At the PBEsol level, HfSe (space group P-6m2, hexagonal) (remark: without LO-TO splitting) shows a maximum zone-center phonon frequency (no LO-TO splitting) of 219 cm^-1. According to TM, Al2PAs (space group Pmc21) (at 4 GPa) has a volume of 20.5 Å³/atom. According to r2SCAN, MgRh2NiC (space group P4/mmm, tetragonal) has a lowest zone-centre optic mode frequency (negative when imaginary) of 90.62 cm^-1. According to GAM, ZrSc2Pt3Pd3In3 (space group Imm2) has an average DOS within approximately ±0.4 eV of the Fermi level of 0.578 states/eV per atom. At the LDA level, Li2CdSiSe2Te2 (space group Fmm2, orthorhombic) (remark: doubtful) shows a mean high-frequency relative permittivity of 6.952 and a mean long-wavelength refractive index of 2.637. At the r2SCAN level, Li2Zn2AsP (space group Cm) shows a volume of 15.8 Å³/atom. At the PBEsol level, ZrNiSi2 (space group Pmma) (on the lattice of ZrTiSi2) shows a calculated band gap of 0.00 eV. At the HSE06 level, La4Pd3O8 (space group I4/mmm, tetragonal) (+1.6% (001) biaxial strain) shows a volume of 14.9 Å³/atom. According to HSE06, Hf2TaCN2 (space group I4mm, tetragonal) (remark: doubtful: it includes the strain energy of another functional's geometry) has a ΔH_f of -1.31 eV per atom. At the PBEsol level, In3GaP2Sb2 (space group C2, monoclinic) (remark: doubtful: the gap is so narrow that the bands may be crossed or inverted) shows a calculated band gap of 0.12 eV. At the PBEsol level, TiTa2Mo3 (space group P4/mmm, tetragonal) shows an elastic stiffness c33 of 322.7 GPa, an elastic stiffness c44 of 40.71 GPa, a Poisson's ratio (Voigt–Reuss–Hill average) of 0.384, an aggregate compressional wave velocity V_P of 4.967 km s⁻¹, a transverse acoustic velocity v_T in polycrystalline form of 2.158 km s⁻¹ and a θ_D^el of 287.9 K. According to PET-OMat-S+D3(BJ) (machine-learned potential), MgHg6Se6Te (space group R3m) has a G_VRH of 12.60 GPa, a modulus of elasticity (Hill average) of 34.62 GPa, an elastic stiffness c11 of 67.39 GPa, an elastic stiffness c12 of 36.97 GPa, an elastic stiffness c13 of 32.77 GPa and an elastic stiffness c33 of 72.47 GPa. At the r2SCAN level, NbIrCo2 (space group P4/mmm) shows an average DOS within approximately ±0.2 eV of the Fermi level of 0.637 states/eV per atom, a mean magnitude of the group velocity on the Fermi surface of 3.615 10⁵ m/s, a direction-averaged Drude plasma frequency of 4.651 eV, an intraband plasma frequency ω_p (E ∥ ab) of 4.484 eV, a c-axis unscreened plasma energy of 4.966 eV and a directionally averaged resistivity–mean free path product of 10.96 10⁻¹⁶ Ω m². According to Stillinger-Weber (force field), CdZn4SeTe4 (space group R3m) (+2.4% biaxial strain in the (10-10) plane, other dimensions held) has a lowest zone-centre optic mode frequency (negative when imaginary) of 35.69 cm^-1. At the r²SCAN+SOC level, Hf4PtPd (space group P4/mmm, tetragonal) (ε_[001] = +1.2%, uniaxial) shows a calculated band gap of 0.00 eV. According to LDA, FeMn3B2 (space group Fmm2) (-1% biaxial strain in the (001) plane) has a volume of 8.2 Å³/atom.